Computed values

Task: estimate the DFT-HSE06 result for a Bi_S center in molybdenite (MoS₂) (space group P6₃/mmc, No. 194) (remark: not checked against measurements).
Answer: classical NMP barrier (e⁻ capture, initial charge state 0) 2.99 eV